Simulation summary

Calculations on ErZnAsO (P4/nmm, tetragonal) with r²SCAN+rVV10 yield a compression modulus of 91 GPa.